Computed values

InScY14 (P4/mmm), (100) face, terminated by Y3In over 4 Y by r2SCAN => WF 3.03 eV
Ga2Au2MgSr (P-3m1), (10-11) face, terminated by Au over Ga by r2SCAN => WF 3.89 eV
La2PdAu3Ge4 (P4mm), (001) surface, ending in half a plane of La over Ge by r2SCAN => WF 2.49 eV
NiCr2S4 (C2/m), (100) surface, ending in half a plane of Ni over S by r2SCAN => WF 5.79 eV